* BH2 adsorbed on Ru(0001): RPBE//rev-vdW-DF2 (remark: the same calculation in rev-vdW-DF2 missed its lab check) formation energy (reference species: BH3(g), H2(g)) -1.78 eV
* Ni(dmap) adsorbed on Si-terminated NiSi2(111), dmap: 1-dimethylamino-2-propoxide: rev-vdW-DF2 (remark: this method missed its lab check) E_form (ref. Ni(s), CH4(g), H2O(g), NH3(g), H2(g)) 2.20 eV
* interstitial molecular O2 in low-density amorphous InGaZnO4 (ρ = 5.53 g/cm³), site next to a void, relaxing at q = 0 to triplet O2 with no O–metal bonds, Fermi level at the CBM, referenced to gas-phase O2: r2SCAN (remark: a learned potential made the glass; not checked against measurements, and a related check on crystals missed; without dispersion; one site in one model) energy of formation for charge state 0 0.24 eV, energy of formation for charge state -1 -0.05 eV
* molecular O2 trapped interstitially in an amorphous In/Ga/Zn oxide, In:Ga:Zn = 2:1:1, site: beside a void, species at charge 0: triplet O2, metal bonds: none for one O and Zn at 2.49 Å for the other, Fermi level: CBM, reference: O2 gas: HSE06 (remark: a learned potential made the glass; not checked against measurements, and a related check on crystals missed; without dispersion; one site in one model) energy of formation for charge state 0 1.28 eV, energy of formation for charge state -1 0.66 eV, energy of formation for charge state -2 0.45 eV
* CH3CH2CH2 adsorbed on Si-terminated C54-TiSi2(111): rev-vdW-DF2 (remark: this method missed its lab check) formation energy (reference species: CH4(g), H2(g)) 1.42 eV
* interstitial F in non-crystalline In-Ga oxide of metal ratio In:Ga = 1:5, fluoride site at q = -1, F–Ga bond lengths 1.98 and 2.01 Å, Fermi level at the CBM, referenced to ½F2: HSE06 (relaxed in HSE06) (remark: a learned potential made the glass; not checked against measurements; one site in one model) energy of formation for charge state -1 -3.30 eV
* cyclo[CCHCHCHCHCH] on the Si termination of tetragonal MoSi2(112): rev-vdW-DF2 (remark: this method missed its lab check) formation energy (reference species: CH4(g), H2(g)) 5.70 eV
* F dopant at the O site of amorphous In-Zn-O with cation ratio In:Zn = 1:5, EF = EC, relative to ½F2 and ½O2, O site bonded in the pristine host to Zn at 1.96, 1.98 and 2.00 Å and In at 2.23 Å: HSE06 (remark: a learned potential made the glass; not checked against measurements; one site in one model) energy of formation for charge state +1 -0.96 eV
* one Cl atom replacing one O atom in amorphous In-Ga-Zn oxide (In:Ga:Zn atomic ratio 2:1:2), fourfold O site in the pristine host with Ga at 1.82 Å and In at 2.17, 2.27 and 2.31 Å, EF = EC, ½Cl2 and ½O2 as references: r2SCAN (remark: a learned potential made the glass; not checked against measurements; one site in one model) energy of formation for charge state +1 2.23 eV
* interstitial O in amorphous Ga-Zn oxide (Ga:Zn = 1:2), at a site where it rests at charge 0 as a peroxide ion, with O bonded to Ga at 1.89 Å, Zn at 2.03 Å, and O bonded to Zn at 2.05 Å, Zn at 2.23 Å, Zn at 2.24 Å, Fermi level at the conduction band minimum, against ½O2: r2SCAN (remark: a learned potential made the glass; not checked against measurements, and a related check on crystals missed; a single hole may be bound too weakly; one site in one model) energy of formation for charge state -1 -0.72 eV
* one F atom replacing one O atom in amorphous In-Ga-Zn oxide (In:Ga:Zn atomic ratio 1:3:6), relative to half a molecule each of F2 and O2, electron chemical potential at the CBM, O site with original nearest neighbours Ga at 1.87, 1.95 Å and Zn at 1.99, 2.33 Å: r2SCAN (remark: a learned potential made the glass; not checked against measurements; one site in one model; in a larger cell the conduction band may take its electrons) energy of formation for charge state -1 0.73 eV
* SiBrI adsorbed on Si-terminated Mo5Si3(110): rev-vdW-DF2 (remark: this method missed its lab check) reaction energy of formation from gaseous HBr, SiH4, HI and H2 -2.88 eV
* CH3CH2CH on the Al-terminated (001) surface of θ-phase CuAl2: RPBE//rev-vdW-DF2 (remark: the same calculation in rev-vdW-DF2 missed its lab check) formation energy (reference species: CH4(g), H2(g)) 2.37 eV
* CHCHCHCHCHCC adsorbate on Cu(111): rev-vdW-DF2 (remark: this method missed its lab check) formation energy (reference species: CH4(g), H2(g)) 10.14 eV
* an O vacancy near the interface of Al2O3 on Ge(001), 1.4 Å into the amorphous Al2O3 from interface 1, the upper (001) face of Ge against Al2O3, at a site bonded to 1 Al + 1 Ge, Fermi level at the VBM of Ge, against O2 molecules: HISS (remark: one site in one model; includes a wider rearrangement of the stack; not converged with the cell's size; a lower structure may be missing; not checked against measurements) formation energy for a defect charge of +2 2.10 eV
* CH3CH(CH3)O adsorbate on Mo(110): r2SCAN+rVV10//rev-vdW-DF2 (remark: the same calculation in rev-vdW-DF2 missed its lab check) formation energy referenced to gas-phase CH4, H2O and H2 0.29 eV